First-principles data

At the r2SCAN level, Na3CrN3 (Cmc21) shows a V_zz at the Cr nucleus of -4.40 ×10²¹ V/m², an EFG asymmetry parameter η at the Cr site of 0.20, a size of the Cr NMR quadrupolar coupling C_Q of 16.0 MHz and a highest nuclear quadrupole resonance frequency of chromium of 8.04 MHz.
At the r2SCAN+rVV10 level, InAg2Te3 (Cc) shows a modulus of rigidity of 8.2 GPa, a Young modulus of 23.1 GPa, a Poisson ratio (ν) of 0.42, a density ρ of 6.11 g/cm^3, a K of 46.3 GPa and an elastic anisotropy index Aᵁ of 1.6.
According to r2SCAN, Pt3Rh (I4/mmm) has a Rh-4d N(E_F) per eV per Rh atom of 1.50 and a Pt-5d N(E_F) per eV per Pt atom of 1.12.
At the r2SCAN+rVV10 shifted to the HSE06 gap level, C22H38N2O6S2 (P-1) shows a lowest photon energy with direct absorption coefficient α_dir ≥ 1 μm⁻¹ of 4.10 eV, a calculated absorption threshold measured from the band-gap energy of 0.05 eV, a lowest photon energy with direct absorption coefficient α_dir ≥ 10 μm⁻¹ of 4.10 eV, a direct optical absorption coefficient α at λ = 589 nm of 0.00 per μm and a photovoltaic efficiency limit of a 0.5 μm film from direct optical transitions of 0.0 %.
According to r2SCAN, CuMgBaAs2 (I-4m2) has a density of states at the Fermi level of 0.47 per eV per atom.
At the HSE06 level, Sr8Fe2Ru2O13 (C2/m) shows a calculated min. direct gap of 2.17 eV.
At the r2SCAN+U level, GaMoF6 (R-3) shows a magnetization M of 0.4 μB/atom.
According to r2SCAN+U, Sr3FeO4F (I4/mcm) has a cell volume per atom of 15 Å³ per atom.